r²SCAN+SOC run on Li3BO3 (space group P2_1/c), n-type conduction finished: Seebeck coefficient at 900 K and a carrier concentration of 1e+18 cm⁻³ = -597 uV/K, Seebeck coefficient at 900 K and a carrier concentration of 1e+19 cm⁻³ = -400 uV/K, Seebeck coefficient at 900 K and a carrier concentration of 1e+20 cm⁻³ = -210 uV/K, Seebeck coefficient at 900 K and a carrier concentration of 1e+21 cm⁻³ = -61 uV/K
r²SCAN+SOC run on Mg2CdO3 (space group Cc), holes finished: Seebeck coefficient at 900 K and a carrier concentration of 1e+18 cm⁻³ = 856 uV/K, Seebeck coefficient at 900 K and a carrier concentration of 1e+19 cm⁻³ = 657 uV/K, Seebeck coefficient at 900 K and a carrier concentration of 1e+20 cm⁻³ = 459 uV/K, Seebeck coefficient at 900 K and a carrier concentration of 1e+21 cm⁻³ = 263 uV/K
r²SCAN+SOC run on AgCuIn2Se4 (space group I-42m), valence-band holes (remark: The undoped crystal's own electrons and holes change the coefficient by 10 μV/K or more up to 10¹⁹ per cm³ at 300 K, up to 10²⁰ at 600 K and up to 10²⁰ at 900 K, and the second set's often at heavier doping and lower temperature too. Those values, of which some even have their sign reversed, hang on the gap, and on giving electrons and holes the same relaxation time. r2SCAN usually makes a gap too narrow. HSE06 gives these bands a gap of 0.59 eV) finished: Seebeck coefficient at 900 K and a carrier concentration of 1e+18 cm⁻³ = -52 uV/K, Seebeck coefficient at 900 K and a carrier concentration of 1e+19 cm⁻³ = -16 uV/K, Seebeck coefficient at 900 K and a carrier concentration of 1e+20 cm⁻³ = 216 uV/K, Seebeck coefficient at 900 K and a carrier concentration of 1e+21 cm⁻³ = 152 uV/K
HSE06+SOC run on Rb4H4Te2O10·10H2O (space group P-1), n-type conduction finished: Seebeck coefficient at 900 K and a carrier concentration of 1e+18 cm⁻³ = -608 uV/K, Seebeck coefficient at 900 K and a carrier concentration of 1e+19 cm⁻³ = -410 uV/K, Seebeck coefficient at 900 K and a carrier concentration of 1e+20 cm⁻³ = -219 uV/K, Seebeck coefficient at 900 K and a carrier concentration of 1e+21 cm⁻³ = -56 uV/K
r²SCAN+SOC run on BaTeS2 (space group Imm2), n-type conduction (remark: The undoped crystal's own electrons and holes change the coefficient by 10 μV/K or more up to 10¹⁸ per cm³ at 900 K, and the second set's often at heavier doping and lower temperature too. Those values hang on the gap, and on giving electrons and holes the same relaxation time. r2SCAN usually makes a gap too narrow. HSE06 gives these bands a gap of 1.64 eV) finished: Seebeck coefficient at 900 K and a carrier concentration of 1e+18 cm⁻³ = -638 uV/K, Seebeck coefficient at 900 K and a carrier concentration of 1e+19 cm⁻³ = -527 uV/K, Seebeck coefficient at 900 K and a carrier concentration of 1e+20 cm⁻³ = -333 uV/K, Seebeck coefficient at 900 K and a carrier concentration of 1e+21 cm⁻³ = -155 uV/K
HSE06+SOC run on LaBO3 (space group Pnma), n-type conduction finished: Seebeck coefficient at 900 K and a carrier concentration of 1e+18 cm⁻³ = -810 uV/K, Seebeck coefficient at 900 K and a carrier concentration of 1e+19 cm⁻³ = -612 uV/K, Seebeck coefficient at 900 K and a carrier concentration of 1e+20 cm⁻³ = -414 uV/K, Seebeck coefficient at 900 K and a carrier concentration of 1e+21 cm⁻³ = -216 uV/K
HSE06+SOC run on La3YZr4O14 (space group R-3m), n-type conduction finished: Seebeck coefficient at 900 K and a carrier concentration of 1e+18 cm⁻³ = -613 uV/K, Seebeck coefficient at 900 K and a carrier concentration of 1e+19 cm⁻³ = -416 uV/K, Seebeck coefficient at 900 K and a carrier concentration of 1e+20 cm⁻³ = -224 uV/K, Seebeck coefficient at 900 K and a carrier concentration of 1e+21 cm⁻³ = -64 uV/K
HSE06+SOC run on normal spinel Mg2SnO4, n-type conduction finished: Seebeck coefficient at 900 K and a carrier concentration of 1e+18 cm⁻³ = -492 uV/K, Seebeck coefficient at 900 K and a carrier concentration of 1e+19 cm⁻³ = -297 uV/K, Seebeck coefficient at 900 K and a carrier concentration of 1e+20 cm⁻³ = -125 uV/K
r²SCAN+SOC run on Ag2Al2Te3Se (space group C2), electrons finished: Seebeck coefficient at 900 K and a carrier concentration of 1e+18 cm⁻³ = -410 uV/K, Seebeck coefficient at 900 K and a carrier concentration of 1e+19 cm⁻³ = -222 uV/K, Seebeck coefficient at 900 K and a carrier concentration of 1e+20 cm⁻³ = -101 uV/K
HSE06+SOC run on Ca2Bi2O2Se3 (space group C2/m), valence-band holes finished: Seebeck coefficient at 900 K and a carrier concentration of 1e+18 cm⁻³ = 534 uV/K, Seebeck coefficient at 900 K and a carrier concentration of 1e+19 cm⁻³ = 374 uV/K, Seebeck coefficient at 900 K and a carrier concentration of 1e+20 cm⁻³ = 202 uV/K, Seebeck coefficient at 900 K and a carrier concentration of 1e+21 cm⁻³ = 75 uV/K
r²SCAN+SOC run on TaNiTe5 (space group Cmcm), holes (remark: The undoped crystal's own electrons and holes change the coefficient by 10 μV/K or more up to 10²¹ per cm³ at 300 K, up to 10²¹ at 600 K and up to 10²¹ at 900 K, and the second set's often at heavier doping and lower temperature too. Those values, of which some even have their sign reversed, hang on the overlap, and on giving electrons and holes the same relaxation time. r2SCAN can close a real gap. HSE06 gives these bands no gap) finished: Seebeck coefficient at 900 K and a carrier concentration of 1e+18 cm⁻³ = -4 uV/K, Seebeck coefficient at 900 K and a carrier concentration of 1e+19 cm⁻³ = -4 uV/K, Seebeck coefficient at 900 K and a carrier concentration of 1e+20 cm⁻³ = -4 uV/K, Seebeck coefficient at 900 K and a carrier concentration of 1e+21 cm⁻³ = -2 uV/K
HSE06+SOC run on Rb3Sb2Br9 (space group P-3m1), valence-band holes finished: Seebeck coefficient at 900 K and a carrier concentration of 1e+18 cm⁻³ = 637 uV/K, Seebeck coefficient at 900 K and a carrier concentration of 1e+19 cm⁻³ = 439 uV/K, Seebeck coefficient at 900 K and a carrier concentration of 1e+20 cm⁻³ = 242 uV/K, Seebeck coefficient at 900 K and a carrier concentration of 1e+21 cm⁻³ = 56 uV/K
r²SCAN+SOC run on La2HfO5 (space group Pnma), valence-band holes finished: Seebeck coefficient at 900 K and a carrier concentration of 1e+18 cm⁻³ = 830 uV/K, Seebeck coefficient at 900 K and a carrier concentration of 1e+19 cm⁻³ = 632 uV/K, Seebeck coefficient at 900 K and a carrier concentration of 1e+20 cm⁻³ = 433 uV/K, Seebeck coefficient at 900 K and a carrier concentration of 1e+21 cm⁻³ = 236 uV/K
r²SCAN+SOC run on Ca2ZnAsN (space group P2_1/m), n-type conduction (remark: The undoped crystal's own electrons and holes change the coefficient by 10 μV/K or more up to 10¹⁸ per cm³ at 900 K, and the second set's often at heavier doping and lower temperature too. Those values hang on the gap, and on giving electrons and holes the same relaxation time. r2SCAN usually makes a gap too narrow. HSE06 gives these bands a gap of 1.45 eV) finished: Seebeck coefficient at 900 K and a carrier concentration of 1e+18 cm⁻³ = -408 uV/K, Seebeck coefficient at 900 K and a carrier concentration of 1e+19 cm⁻³ = -550 uV/K, Seebeck coefficient at 900 K and a carrier concentration of 1e+20 cm⁻³ = -358 uV/K, Seebeck coefficient at 900 K and a carrier concentration of 1e+21 cm⁻³ = -167 uV/K
r²SCAN+SOC run on Hg2SnSe4 (space group I-4), valence-band holes (remark: The undoped crystal's own electrons and holes change the coefficient by 10 μV/K or more up to 10¹⁸ per cm³ at 600 K and up to 10¹⁹ at 900 K, and the second set's often at heavier doping and lower temperature too. Those values, of which some even have their sign reversed, hang on the gap, and on giving electrons and holes the same relaxation time. r2SCAN usually makes a gap too narrow. HSE06 gives these bands a gap of 0.91 eV) finished: Seebeck coefficient at 900 K and a carrier concentration of 1e+18 cm⁻³ = -109 uV/K, Seebeck coefficient at 900 K and a carrier concentration of 1e+19 cm⁻³ = 420 uV/K, Seebeck coefficient at 900 K and a carrier concentration of 1e+20 cm⁻³ = 300 uV/K, Seebeck coefficient at 900 K and a carrier concentration of 1e+21 cm⁻³ = 146 uV/K
HSE06+SOC run on BaAs2O6 (space group C2/c), valence-band holes finished: Seebeck coefficient at 900 K and a carrier concentration of 1e+18 cm⁻³ = 758 uV/K, Seebeck coefficient at 900 K and a carrier concentration of 1e+19 cm⁻³ = 560 uV/K, Seebeck coefficient at 900 K and a carrier concentration of 1e+20 cm⁻³ = 361 uV/K, Seebeck coefficient at 900 K and a carrier concentration of 1e+21 cm⁻³ = 164 uV/K